DFT results

We ran MACE-MPA-0 (machine-learned potential) on MnFePtNi5 (space group P4/mmm) and found that its lowest q = 0 optical phonon frequency ν_opt (minus sign if imaginary) is 121.4 cm-1. When TiMoCr2C2 (space group P4mm) is calculated with SevenNet-0 (machine-learned potential) (remark: without LO-TO splitting), the highest phonon wavenumber at q = 0 (without LO–TO splitting) is 760 cm-1. We ran DFT-r2SCAN on LaCuTa2O7 (space group I-4m2, #119) and found that its average volume per atom is 13.2 Å³/atom. We ran MS2 on TiSn2SiO8 (space group P3m1, #156) and found that its direction-averaged hole mass mh (harmonic mean) is 3.175 m0. When Ti2PtNiSi4 (space group Pm, #6) (-0.5% (010) biaxial strain) is calculated with DFT-PBE, the unit cell dimension a is 5.891 angstrom, the b is 2.983 angstrom, the c-axis lattice parameter is 6.605 angstrom, the density is 6.607 g/cm³, the mean distance to the closest neighbouring atom is 2.448 angstrom and the shortest Si nearest-neighbour distance is 2.375 angstrom. We ran PET-OMAD-S (machine-learned potential) on Ba2LaTaO6 (space group R-3, #148) (+3% (0001) biaxial strain) and found that its average volume per atom is 16.7 Å³/atom. We ran DFT-PBEsol on CdPO3 (space group R3, #146) (under uniaxial strain of +1.2% in the [0001] direction) and found that its mean transverse strain ε_trans is -0.198 %. We ran DFT-PBE on Ba2TiRuO6 (space group P4/mmm, #123) and found that its density is 6.581 g/cm³, its mean distance to the closest neighbouring atom is 2.172 angstrom, its unit cell dimension a is 4.019 angstrom, its c-axis lattice parameter is 8.118 angstrom and its minimum pair distance r_min around Ru sites is 2.009 angstrom.